First-principles data

According to r2SCAN on HSE06 geometries, the point defect Sc_C in cubic C (Fd3̄m, no. 227) (charge 0, spin 1/2, about Cs symmetry, nucleus: C with 4 C at 1.49 to 1.58 Å and 1 Sc at 2.45 Å, 1.49 Å from the atom with the most spin, mean of 4 alike) (remark: in a test radical the isotropic part was over 25% off the all-electron value) has an isotropic HFCC for ¹³C of -11.7 MHz and a dipolar ¹³C hyperfine coupling constant T (A∥ = a_iso + 2T) of 1.49 MHz.